Computed values

## TiNbNi2Zn2, (10-10)-oriented film, about 15 Å thick
SG4 results
DOS within ~0.2 eV of EF: 0.747 states/eV per atom

## MnFe2Pt (space group I4/mmm), Al(Fe), 1 in 18
r²SCAN results
remark: not the ground state
DOS within ~0.4 eV of EF: 0.674 states/eV per atom
DOS spin polarization near EF: -47.43 %
total spin moment per cell: 86.26 μB
largest single-site spin moment (m_max): 3.753 μB

## Ta4Mo3Ir (space group Pmmm)
HSE results
Debye temperature from elastic wave velocities: 347.8 K

## TaWMo2Se8 (space group Imm2), In substituting for Mo, 1 in 4
HSE06+D3(BJ) results
DOS within ~0.4 eV of EF: 0.412 states/eV per atom

## InGa5N5Sb (space group P3m1), V(Ga)^0 (site 5 of 5), 36-atom cell
GGA-PBEsol results
DOS within ~0.4 eV of EF: 0.157 states/eV per atom

## Pt6Cu8SnPb (space group P-1)
r²SCAN+rVV10 results
DOS within ~0.4 eV of EF: 0.326 states/eV per atom

## Ta3MoS6Se2 (space group Imm2)
r²SCAN+D3(BJ) results
lattice parameter a: 3.321 Å
b lattice parameter: 24.54 Å
c-axis lattice parameter: 5.756 Å

## W4B3, (010)-oriented film, about 8 Å thick, with Mo for the outermost W
r²SCAN results
DOS within ~0.2 eV of EF: 0.569 states/eV per atom

## (0 1 0)-oriented Ni3Sn2Sb2 surface (space group Cm), 6.0 Å film
r²SCAN results
specific surface energy: 0.96 J m⁻²

## AlNbO4 (space group P21212), (010) surface, 9.9 Å film
HSEsol results
IP: 7.69 eV

## AlNbCN (space group P3m1), (11-20) surface, 9.7 Å film
HSE results
DOS within ~0.2 eV of EF: 0.150 states/eV per atom

## Pd6BiO8 (space group Fm-3m), V(Pd)^0, 30-atom cell
MS1 results
DOS within ~0.4 eV of EF: 0.307 states/eV per atom

## SnTiNb2S8, V(Nb)^0 (site 1 of 2) in a sheet, 36-atom cell
r²SCAN results
out-of-plane distance between the outermost atoms: 3.104 Å
average outward movement of the atoms coordinating the defect site: 0.031 Å
maximum displacement of a host atom from its unrelaxed position: 0.437 Å

## BiAlF6 (space group R-3)
HSE results
calculated max. energy gap near EF: 7.171 eV
calculated energy gap between occupied and unoccupied states: 7.171 eV

## Ga4Al3AsSb6 (space group Cm), Zn(Ga) (site 3 of 4), 1 in 12
SOGGA results
calculated energy gap between occupied and unoccupied states: 0.000 eV

## alpha-SrSiO3 (space group C2/c), Ag(Sr) (site 2 of 2), 1 in 6
vdW-DF-C09 results
total spin moment per cell: 1 μB
largest single-site spin moment (m_max): 0.425 μB